{"formula": "MnFe6Si (2 0 1)", "sg": "Pm-3, no. 200", "xc": "r2SCAN", "work function [eV]": 4.22}
{"formula": "CuZn2GaTe4", "sg": "I-4", "xc": "HSE06", "computed least direct gap [eV]": 1.48}